Simulation summary

Q: What does r2SCAN+rVV10 give for C<sub>13</sub>H<sub>15</sub>Cl<sub>2</sub>NO<sub>3</sub>Ru (space group P-1)?
A: The 2p orbital population per C atom (occupied states) is 2.8, the normalized first moment of the occupied C 2p projected density of states about the VBM is -5.28 eV, the 2p orbital population per O atom (occupied states) is 4.8, the normalized first moment of the occupied O 2p projected density of states about the VBM is -4.15 eV, the 3p orbital population per Cl atom (occupied states) is 5.5 and the normalized first moment of the occupied Cl 3p projected density of states about the VBM is -2.30 eV.

Task: estimate the DFT (r2SCAN) result for Ba3PbV4O14 (space group P-1).
Answer: electron effective mass at 17° from the a axis 5.4 m_e and conduction-band effective mass 18° off the ac-plane normal 15 m_e

Task: estimate the r2SCAN+rVV10 result for Re<sub>2</sub>Cs<sub>3</sub>OCl<sub>10</sub> (space group I4/mmm).
Answer: absolute value of eQV_zz/h at the oxygen nucleus 2.65 MHz and highest O NQR frequency 0.791 MHz

Task: estimate the DFT (r2SCAN) result for intermetallic Ca<sub>4</sub>Mg<sub>3</sub>Ga (space group P4/mmm).
Answer: shear modulus G 17.0 GPa, Young's modulus (Y) 42.8 GPa, Poisson ratio 0.26, crystallographic density D<sub>x</sub> 2.15 g/cm3, modulus of hydrostatic compression 29.5 GPa and universal anisotropy 3.8